| Crystal | Space group | System | Method | Remark | Result |
|---|---|---|---|---|---|
| BNi6Sc2 | Fm-3m, cubic | (111) surface plane, 13.0-Å-thick slab | DFT (r2SCAN) | - | surface formation energy 1.75 J/m^2 |
| Fe2GeSi | P4/mmm, tetragonal | (110) surface plane, 9.9-Å-thick slab | DFT-LDA | - | vacuum work function 5.05 eV |
| O6Pb3Sn | R-3, rhombohedral | In on the Pb site (In_Pb) (site 1 of 2), x_In = 16.7% | DFT-LDA | doubtful: the moment doesn't fit the electron count, so bands are partly filled on this k-mesh | net magnetic moment of the simulation cell (spin only) 0.601 μ_B; largest local magnetic moment (spin contribution) 0.069 μ_B |
| AlY2Zn | Fm-3m, cubic | (110) surface plane, 12.6-Å-thick slab | HISS | - | D(E) averaged from about 0.2 eV below to about 0.2 eV above EF 0.746 states/eV per atom |
| PdSe4Sn | C2/m, monoclinic | free-standing 2D crystal, 2-layer-thick film | SCAN+rVV10 | - | theoretical Eg (direct) 1.024 eV |
| CsLiBr2 | Immm | - | DFT (PBEsol) | - | Hill shear modulus 6.90 GPa; Hill-averaged Young's modulus 18.10 GPa; longitudinal acoustic velocity (polycrystalline average) 2.588 km s⁻¹ |
| HfS8Sn3 | Pm, monoclinic | Nb on the Sn site (Nb_Sn) (site 2 of 3), 1-in-6 replacement | DD-PBE0 | doubtful: a missing or small moment may come from starting with too little spin, or none | theoretical HOMO-LUMO gap 0.000 eV; net magnetic moment of the simulation cell (spin only) 0.000 μ_B; largest local magnetic moment (spin contribution) 0.000 μ_B |
| Al2S2Se | I4_1md, tetragonal | neutral Se antisite on the S site (Se_S), supercell of 40 atoms | hybrid DFT (HSE06) | - | theoretical largest gap near EF 3.835 eV; theoretical HOMO-LUMO gap 3.835 eV |
| CdSe | Fm-3m, cubic | Sn on the Se site (Sn_Se), 1-in-16 replacement | hybrid DFT (HSE06) | doubtful: the average over energy may be far from the value at the Fermi level itself, and can even change the other way | D(E) averaged from about 0.4 eV below to about 0.4 eV above EF 0.244 states/eV per atom |
| Pt2Ga2Al | P-3m1 | (10-10) surface, 11.0 Å film | DFT (PBEsol) | - | theoretical bandgap energy 0.00 eV |
| SiTaTi | P31m, trigonal | Ge on the Si site (Ge_Si) (6-fold site), 1-in-9 replacement | DFT (r2SCAN) | doubtful: the average over energy may be far from the value at the Fermi level itself, and can even change the other way | D(E) averaged from about 0.4 eV below to about 0.4 eV above EF 0.754 states/eV per atom |
| half-Heusler CoSnTa | - | Al on the Sn site (Al_Sn), 1-in-8 replacement | DFT (r2SCAN) | - | energy of substitution 0.52 eV |
| LaZn3Si | I4mm | (100) surface, 6.2 Å film | r2SCAN+SOC | - | D(E) averaged from about 0.2 eV below to about 0.2 eV above EF 0.440 states/eV per atom |
| AlGaMg3N4 | Cc, monoclinic | - | DFT (PBEsol) | - | theoretical largest gap near EF 2.070 eV; theoretical HOMO-LUMO gap 2.070 eV |
| CuGa4La2Rh3 | P-4m2, tetragonal | Sn on the Ga site (Sn_Ga) (site 2 of 3), 1-in-16 replacement | DFT (PBEsol) | - | D(E) averaged from about 0.4 eV below to about 0.4 eV above EF 0.693 states/eV per atom |
| NiAs-type STi | - | - | DFT (r2SCAN) | - | D(E) averaged from about 0.4 eV below to about 0.4 eV above EF 0.613 states/eV per atom |
| B3IrNb | Cmcm, orthorhombic | (001) surface plane, 4.7-Å-thick slab | DFT (r2SCAN) | - | mean nearest-neighbour distance 1.997 Å; slab thickness d between the centres of the outermost atoms 3.192 Å; minimum atomic pair distance r_min 1.756 Å |
| AlGaP2 | R-3m, rhombohedral | (11-20) surface plane, 9.6-Å-thick slab | HISS+SOC | - | VBM depth below vacuum 5.78 eV |
| NSr | C2/m, monoclinic | P on the N site (P_N) (6-fold site), 1-in-16 replacement | DFT (r2SCAN) | - | energy of substitution -0.33 eV |
| Y3ScAl4 | P4/mmm | (110) surface, 9.9 Å film | HSEsol | - | vacuum work function 3.30 eV |
| Be2P4SiSn | I-4, tetragonal | - | r2SCAN+rVV10 | - | CBM effective mass 0.32 mₑ |
| BaO8S2Sr | P-3m1, trigonal | - | DFT (PBEsol) | - | elastic stiffness constant C13 36.04 GPa; elastic stiffness constant C33 78.64 GPa; elastic stiffness constant C44 27.93 GPa; Hill-averaged Poisson ratio 0.329 |
| SrRu2IrGa4 | R-3m | Pt substituting for Ir, 1 in 4 | DFT (r2SCAN) | - | D(E) averaged from about 0.4 eV below to about 0.4 eV above EF 0.475 states/eV per atom |
| BrCaI2K | P2_1/m, monoclinic | (100) surface plane, 17.5-Å-thick slab | SCAN+rVV10 | - | electron affinity 2.26 eV |
| BiIn | P2/m, monoclinic | - | DFT (PBEsol) | - | D(E) averaged from about 0.4 eV below to about 0.4 eV above EF 0.501 states/eV per atom |
| GaMnNiRh | F-43m, cubic | (110) surface plane, 8.3-Å-thick slab | DFT (r2SCAN) | - | mean nearest-neighbour distance 2.506 Å; slab thickness d between the centres of the outermost atoms 6.531 Å; minimum atomic pair distance r_min 2.426 Å |
| Au3InPd | C2/c, monoclinic | Al on the In site (Al_In), 1-in-6 replacement | DFT (r2SCAN) | - | D(E) averaged from about 0.4 eV below to about 0.4 eV above EF 0.278 states/eV per atom |
| I2La2Sn | P-3m1, trigonal | free-standing 2D crystal, 2-layer-thick film | DFT-LDA | - | VBM depth below vacuum 4.74 eV |
| Br6Cs2U | Fm-3m, cubic | neutral vacancy on the Cs sublattice (V_Cs), supercell of 36 atoms | DFT (PBEsol) | - | net magnetic moment of the simulation cell (spin only) 7 μ_B; largest local magnetic moment (spin contribution) 1.715 μ_B |
| C3Hf6O2 | C2/m, monoclinic | - | HSE12s | - | D(E) averaged from about 0.4 eV below to about 0.4 eV above EF 0.238 states/eV per atom |
| O4WZr | I4_1/amd, tetragonal | (110) surface plane, 7.0-Å-thick slab | MS0 | - | D(E) averaged from about 0.2 eV below to about 0.2 eV above EF 0.423 states/eV per atom |
| C2Nb4SiSn | P-6m2, hexagonal | neutral Nb antisite on the Si site (Nb_Si), relative to the pure elements, supercell of 32 atoms | MACE-MPA-0 (machine-learned potential) | - | E_form 2.26 eV |